{"compound": "NH2/NH-terminated amorphous Si3N4 (4.3 NH2/nm², 4.3 NH/nm²)", "system": "HfI4 adsorbed on a full inhibitor layer of acetic acid (bound by AcOH + NH2* → C2H3O2* + NH3; 4.3 per nm²), supercell area 1.16 nm², p_gas = 10 Pa", "method": "transition-state theory on HSE06-D3(BJ)//r²SCAN+rVV10", "remark": "not checked against measurements; one patch of a glass that a learned potential made; the slab has a lower form; with estimated vibrations", "log10 of the fractional coverage of physisorbed or chemisorbed intact molecules in equilibrium with the gas at 250 °C, not counting reactions": -0.1}
{"compound": "the 180° domain wall on (21-30) in wurtzite Al0.167Ga0.833N", "system": "an IDB* with a kink every 2½ cells, whose step moves those kinks, one random arrangement of 216 sites", "method": "r²SCAN on r²SCAN+rVV10 geometries", "remark": "not checked against measurements", "domain wall energy [mJ/m²]": 372}
{"compound": "polar orthorhombic (Pca21) ZrO2 with Y on 6.25% of the cation sites and compensating vacancies on 1.56% of the O sites", "system": "(111) film at -2% biaxial strain, one quasi-random Zr30Y2O63 cell", "method": "r²SCAN+rVV10", "average volume per cation [Å^3]": 33.54, "average polar anion displacement relative to the fluorite structure [Å]": 0.278, "average biaxial film stress σ_f (compressive negative) [GPa]": -7.6}
{"compound": "CoSi", "space_group": "P213", "system": "Ni substitutional on Si (NiSi)", "method": "RPBE", "remark": "it's magnetic in only some functionals", "local magnetic moment of the Ni defect atom, positive when parallel to the cell's total moment [μ_B]": 0.00}
{"compound": "AcBbA BcCaB → AcBbA CaAbC sliding pathway of bilayer α-In2Se3 with its four-coordinate sides face to face", "system": "biaxially strained by +2%, stacking written from the bottom layer up, anion sites capitalized", "method": "r²SCAN+rVV10", "remark": "not checked against measurements; a layer's own planes slip at some shifts, so it may keep its form only by symmetry", "lattice constant set equal to that of the correspondingly strained monolayer [Å]": 4.108, "change in the potential step ΔV = V(vacuum above) − V(vacuum below) [mV]": -20.1, "switchable P_2D (half the absolute change in vertical dipole per area) [pC/m]": 0.089, "interlayer binding energy [meV/Å^2]": 15.03, "maximum interfacial shear stress between the sliding layers [MPa]": 338}
{"compound": "additional copper atom in the amorphous Ta2O5 matrix", "system": "q = +1, cell-to-cell mean", "method": "DFT-r2SCAN", "remark": "a learned potential made the glass", "Bader charge of Cu at the migration saddle point [e]": 0.80, "N↑ − N↓ at the saddle point of migration [μ_B]": 0, "distance between Cu and the closest neighboring atom in the activated state of migration [Å]": 1.93, "network deformation energy of the glass in the activated state of the diffusion hop [eV]": 0.55}
{"compound": "reaction Mo(CH2CHCH2)4(g) + (CH3)3CNH2(g) → Mo(s) + 14/3 CH3CHCH2(g) + CH3CN(g)", "method": "ωB97M-V with measured sublimation enthalpies", "remark": "this method missed its lab check", "enthalpy change of the reaction at 298 K [eV]": -0.81}
{"compound": "wurtzite GaN alloyed with B at 4.17% of the cation sites", "system": "(0001) epitaxial film, -1% biaxial strain, alloy modeled by one Ga46B2N48 SQS, polarization reversal of 48 formula units along the lowest path found without constraints", "method": "DFT (LDA)", "remark": "not checked against measurements", "energy barrier for polarization reversal [meV per formula unit]": 121.8}
{"compound": "the gas-phase dissociative ionization e⁻ + Ta(SH)2 → Ta(SH)⁺ + SH + 2 e⁻", "method": "CCSD(T)//ωB97X-D3(BJ)", "remark": "not checked against measurements; a ground state's spin is unsure", "reaction threshold energy from thermochemistry at 0 K [eV]": 11.21}
{"compound": "alpha-Al2O3", "system": "Br substitutional on O (BrO), overall spin moment 0 μB when the defect charge is +5, 1 μB when it is +4", "method": "DFT-HSE06", "remark": "it has rearranged away from the named sites; one charge is never the lowest (negative U); an unsure charge correction; such energies were too low in their lab check", "E_em for electron capture at q = +5 (vertical, if radiative) [eV]": 4.71, "vertical valence-band-to-defect transition energy, initial charge +5 [eV]": 3.41}
{"compound": "F-decorated O vacancy near the interface of amorphous Al2O3 on amorphous InGaZnO4", "system": "5.1 angstroms inside the Al2O3 (amorphous) from interface 1", "method": "DFT-HSE06", "remark": "one site in one model", "total spin magnetisation in charge state +1 [μ_B]": 0.00, "distance from the F atom to its nearest bonded neighbor, Al, in the +1 charge state [Å]": 1.786, "intrinsic atomic orbital charge, F atom, q = +1 [e]": -0.47}
{"compound": "N on O's site in amorphous InGaZnO4 (cooled at 270 K/ps)", "system": "mean over sites", "method": "DFT-HSE06", "remark": "a learned potential made the glass; not checked against measurements, and a related check on crystals missed", "(-1/+1) thermodynamic transition level above the valence band edge [eV]": 1.60}
{"compound": "HNMe2 adsorbed on Ir(111), with a quarter layer of O in fcc hollows (2×2)", "system": "molecular adsorption, coverage 0.98 nm⁻²", "method": "r²SCAN+rVV10", "remark": "not checked against measurements", "adsorption energy (negative if bound) [eV]": -1.84}
{"compound": "dissociation of adsorbed Si3H8 into adsorbed SiH3SiHSiH3 and an adsorbed H atom on Si-terminated PtSi(011) (axes b < a < c)", "method": "rev-vdW-DF2", "remark": "not checked against measurements", "reaction energy for separately adsorbed reactants and products [eV]": -1.47}
{"compound": "amorphous SiO2 with 4.1 OH/nm²", "system": "band of the torsion of OH bonded to Si (2 modes per cell) at the reacting site before the step O-H* + O-MoCl4* → (O)2MoCl3* + HCl (earlier: MoCl5 binds at O-H and loses Cl as HCl), A_cell = 1.5 nm²", "method": "r²SCAN+rVV10", "remark": "such values missed their lab check in r2SCAN+rVV10; one small patch, and a learned potential made the glass", "intensity-weighted mean harmonic frequency [cm^-1]": 435, "harmonic frequency ω of the deuterated analog (D for H) [cm^-1]": 313}
{"compound": "loss of one Cl atom from adsorbed SiClN(CH3)2 to the Si/Ti-terminated Ti5Si3(0001) surface, leaving SiN(CH3)2* and Cl*", "method": "rev-vdW-DF2", "remark": "the program warned about an electronic state", "silicon-chlorine distance in the activated complex (bond being broken) [Å]": 5.13, "ν_imag of the transition state (magnitude, slab frozen) [cm^-1]": 55, "net adsorbate charge at the transition state from Bader analysis [e]": -1.34, "ZPVE correction to the forward barrier height [eV]": -0.02}
{"compound": "wurtzite GaN", "system": "Sr substitutional on Ga (SrGa), overall spin moment 2 μB when the defect charge is +1, 1 μB when it is 0", "method": "r²SCAN + one-dimensional multiphonon theory with HSE06 coupling", "remark": "the carrier changes its orbital on the way; one charge would lose its carrier to a band; such values missed their lab check badly, and real capture can be far faster", "direct nonradiative multiphonon hole capture cross section at T = 300 K, initial charge state 0 [cm²]": 2.9e-17}
{"compound": "Al3Ta", "space_group": "I4/mmm", "system": "D0_22 structure, 0.2 at.% excess Ta", "method": "PBEsol + dilute-defect thermodynamics", "remark": "the same calculation in r2SCAN missed its lab check on diffusion in compounds", "apparent activation energy for diffusion parallel to c by the Al vacancy mechanism at 300 °C, formation and migration energies combined [eV]": 2.53, "effective activation energy for diffusion along c via the Al antisite-vacancy pair at 300 °C (formation + migration) [eV]": 10.97, "effective activation energy for diffusion along c via the Ta antisite-vacancy pair at 300 °C (formation + migration) [eV]": 2.78, "effective diffusion activation energy, interstitial Al, c direction, 300 °C, including formation and migration contributions [eV]": 6.09, "effective diffusion activation energy, interstitial Ta, c direction, 300 °C, including formation and migration contributions [eV]": 6.56}
{"compound": "hydroxylated monoclinic HfO2(-111), with 2.3 terminal OH and 2.3 bridging OH per nm²", "system": "C atom (in C3H8HfN; bonded to 3 H and C) of the adsorbed product of the step O-H* + (O)2Hf(NEtMe)2* → (O)3Hf(NEtMe)* + HNEtMe (earlier: Hf(NEtMe)4 binds at O-H and loses NEtMe as HNEtMe, then the grafted group loses NEtMe as HNEtMe to another O-H), coverage 0.76 per nm²", "method": "HSE06 ΔSCF on r²SCAN+rVV10 geometries", "remark": "its lab check passed, but had no case like this; the product may have lower forms", "C 1s core-level binding energy (CLBE, from the surface's pre-adsorption vacuum level, aligned to one measured peak) [eV]": 290.17}
{"compound": "pristine W(110)", "system": "pentakis(dimethylamido)tantalum adsorbed on a full inhibitor layer of acetylacetone (enol) (bound by Hacac → C5H7O2* + ½ H2; 2.7 per nm²), slab cell with a surface area of 1.48 nm²", "method": "r²SCAN+rVV10", "nearest-neighbour distance from the molecule's Ta to inhibitor H [Å]": 3.06, "h(Ta) of the precursor above the uppermost heavy atom of the unperturbed layer [Å]": 3.7, "Bader net charge of the adsorbate [e]": 0.02}
{"compound": "rutile SnO2", "space_group": "P42/mnm", "system": "Sn vacancy defect (VSn), charge -4, atom: Sn with 6 O at 1.95 to 2.15 Å, 3.1 Å from the defect", "method": "HSE06 ΔSCF on r²SCAN geometries", "remark": "such values missed their lab check, which had only other elements", "Sn 3d core-level binding energy shift from the defect-free crystal [eV]": -1.99}
{"compound": "Gd,Ta-codoped polar orthorhombic ZrO2 (Pca2₁) with 12.5% Gd and 12.5% Ta on the cation sites", "system": "zero stress, single Zr24Gd4Ta4O64 SQS, homogeneous polarization switching via the tetragonal phase", "method": "r²SCAN+rVV10", "remark": "this method missed its lab check; real films switch at far lower fields", "intrinsic E_c from the steepest slope of the path (forward) [MV/cm]": 6.9, "E_c,int from the path's maximum slope, backward direction [MV/cm]": 8.2}
{"compound": "the gas-phase dissociative ionization e⁻ + Ti(NEtMe) → Ti + NEtMe⁺ (rearranged) + 2 e⁻", "method": "r²SCAN-D4//ωB97X-D3(BJ)", "remark": "not checked against measurements; a ground state's spin is unsure", "reaction threshold energy from thermochemistry at 0 K [eV]": 8.82}
{"compound": "amorphous Ga2O3 (a-Ga2O3)", "system": "O atom (bonded to 3 Ga; 2.54 Å from the defect) at an O vacancy (charge +2; the missing O was bonded to 3 Ga; nearest metals Ga at 1.7 Å, Ga at 2.0 Å, Ga at 2.0 Å, Ga at 3.0 Å and Ga at 3.5 Å)", "method": "HSE06 on r²SCAN geometries", "remark": "such values missed their lab check; a learned potential made the glass; includes a lasting rearrangement of the glass", "C_Q(¹⁷O) [MHz]": 6.41}
{"compound": "hexagonal ZnO (P63mc) with Sr substituting for 2.78% of the Zn atoms (1.2×10²¹ cm⁻³)", "system": "periodic dopants in the neutral charge state, lattice vectors of the r2SCAN-relaxed undoped host, spin-orbit effects omitted", "method": "DFT-r2SCAN", "remark": "not checked against measurements", "root-mean-square matrix element for electron scattering by dopants, multiplied by the cell volume, at wavevector transfer 0.60 Å⁻¹ and 1.05 eV from the band edge [eV Å³]": 53}
{"compound": "otherwise H-covered Si(001)-(2×1) with SB steps (rebonded)", "system": "reaction CH3* + H* → CH4(g) (recombinative desorption) at two neighbouring rebonded atoms at a step's foot (Si-CH3 and Si-H), lateral cell area of 4.73 nm²", "method": "rev-vdW-DF2//r²SCAN+rVV10", "remark": "not checked against measurements; a state with two lone dangling bonds may have a lower, spin-polarized form", "ΔE_rxn (separated products) [eV]": 2.07, "pre-desorption reaction energy (to adsorbed products) [eV]": 1.94, "desorption energy of the volatile product [eV]": 0.13}
{"compound": "amorphous indium-gallium oxide (3:1 In:Ga)", "system": "In atom (bonded to 6 O; 3.04 Å from the defect) at interstitial H (charge -1; as H on metal; nearest metals In at 1.8 Å, In at 2.2 Å, In at 2.5 Å, In at 3.0 Å and In at 3.1 Å)", "method": "DFT-r2SCAN", "remark": "not checked against measurements; a learned potential made the glass; usually not the lowest form at this charge; without the cell's charged background, about 0.2 eV higher per unit of positive charge; with the core hole its sign may differ", "ΔE_B(In 1s, initial state) with respect to the pristine-film In average [eV]": -0.23, "initial-state In 1s core-level binding energy shift relative to the same atom in the defect-free structure [eV]": 0.14}
{"compound": "reaction Ru(cymene)* → Ru(cyclo[C(CH(CH2)(CH3))CHCHC(CH3)CHCH])* + H* on Ru(10-15)", "system": "cymene: p-cymene", "method": "harmonic transition-state theory on r²SCAN+rVV10//rev-vdW-DF2", "remark": "the same calculation in rev-vdW-DF2 missed its lab check on barriers", "log10 k_f(200 °C) in s⁻¹": 9.4, "log10 k_f(300 °C) in s⁻¹": 10.0, "log10 k_f(400 °C) in s⁻¹": 10.5, "log10(k_rev/s⁻¹) at 300 °C, per site at unit coverages": 5.5}
{"compound": "EtCpH adsorbed on Al/Co-terminated CoAl(110)", "system": "EtCpH: 1-ethylcyclopentadiene", "method": "rev-vdW-DF2", "minimum adsorbate–surface C–Co distance [Å]": 2.06, "minimum adsorbate–surface C–Al distance [Å]": 2.45, "longest C–C bond in the adsorbed species [Å]": 1.54}
{"compound": "hydrolytic cleavage in water of the germanium–hydrogen bond of germanium modeled as a Ge(GeH3)2F–H cluster", "system": "in neat water with 3 additional explicit waters, associative route", "method": "PBE0-D3(BJ)/SMD//B3LYP-D4", "remark": "this method missed its lab check; no saddle was found, so a constrained structure stands in for it", "Gibbs energy of activation Δ‡G for TS1 measured from the isolated reactants (formation of the Ge-O bond, 25 °C) [kJ/mol]": 25.7}
{"compound": "dissociative attachment process e + OsI2 → I⁻ + OsI in the gas phase", "method": "CCSD(T)//ωB97X-D3(BJ)", "remark": "not checked against measurements; includes a large, rough spin-orbit shift", "reaction threshold energy from thermochemistry at 0 K [eV]": 0.06}
{"compound": "Re on W's site in free-standing monolayer WSe2 (2H) under 2% biaxial compression", "method": "DFT-HSE06", "remark": "such sites, shapes and spins missed their lab check", "overall spin moment when the charge is +1 [μ_B]": 0.0, "nearest-neighbour Re–Se distance in charge state +1 [Å]": 2.49, "net Bader charge of Re in the +1 charge state [e]": 0.62, "overall spin moment when the charge is 0 [μ_B]": 1, "nearest-neighbour Re–Se distance in charge state 0 [Å]": 2.46, "net Bader charge of Re in the 0 charge state [e]": 0.66}